{"formula": "SiO2(101) (α-cristobalite, single SiOH: 4.9 nm⁻²)", "case": "W atom (bonded to 2 O and 2 Cl, and to O of the surface) of intact adsorbed WO2Cl2, 0.61 nm⁻² coverage", "xc": "r2SCAN ΔSCF on r2SCAN+rVV10 geometries", "remark": "not checked against measurements; less sure for a transition metal in a compound", "core-level W 4f7/2 binding-energy shift (relative to W bonded to 2 O and 2 Cl in gaseous WO2Cl2) [eV]": -0.67, "initial-state part of the W 4f7/2 shift (relative to W bonded to 2 O and 2 Cl in gaseous WO2Cl2) [eV]": 0.17, "final-state (screening) part of the W 4f7/2 shift (relative to W bonded to 2 O and 2 Cl in gaseous WO2Cl2) [eV]": -0.84}